First-principles data

At the transition-state theory on optB88-vdW//r²SCAN+rVV10 level, the reaction N-H* + SiHCl3 → N-SiHCl2* + HCl on a-Si3N4 with 4.3 NH2/nm² and 4.3 NH/nm² (1.16 nm² supercell, gas pressure 10 Pa) (remark: r2SCAN+rVV10 missed its lab check on sticking probabilities; includes a surface proton's move; its edge-sharing tetrahedra may be unusually reactive; one patch of a glass that a learned potential made; the slab has a lower form) shows a Arrhenius activation energy of the reaction from the adsorbed state (250 °C) of 0.47 eV and a log10 of the rate constant of the reaction from the adsorbed state in s⁻¹ (250 °C) of 8.3.

At the LAK on r²SCAN geometries level, an O atom (neighbours Zn at 1.93 Å (which has 3 O), Zn at 1.95 Å (4 O), Zn at 2.00 Å (4 O), Zn at 2.14 Å (5 O); 3.65 Å from the defect) at an O vacancy (charge +1; the missing O was bonded to 5 Zn; nearest metals Zn at 2.2 Å, Zn at 2.2 Å, Zn at 2.3 Å, Zn at 2.4 Å and Zn at 2.7 Å) in amorphous GaZnO_x (Ga/Zn = 1/5) (remark: a learned potential made the glass; it may ionize in a larger cell; this form is never the stable one in HSE06) shows a net s spin on the atom (in its PAW sphere) of 0.004 electrons and a net p spin on the atom (in its PAW sphere) of 0.043 electrons.

According to r²SCAN+rVV10, O(ads) on bare Au(111), atomic adsorption (0.86/nm² coverage) (remark: this method missed its lab check; the real surface's reconstruction is left out) has an adsorption energy (negative if bound) of -3.14 eV and an adsorption energy (against half a free O2 molecule) of -0.31 eV.

At the HSE06-D3(BJ)//r²SCAN+rVV10 with a ωB97M-V cluster correction level, the reaction O-Si(OEt)3* + H → O-Si(OEt)2(OCHMe)* + H2 (hydrogen abstraction by a radical; following O-H* + Si(OEt)4 → O-Si(OEt)3* + EtOH; the grafted Si is bonded to one O of the surface) on SiO2(101) (α-cristobalite, 4.9 single silanols/nm²) (computational cell spanning 1.63 nm^2) (remark: not checked against measurements) shows a reaction energy (from the separated reactants to the separated products) of -0.19 eV, a reaction energy (from the separated reactants to the adsorbed products, before desorption) of -0.24 eV and a desorption energy of the gaseous product of 0.05 eV.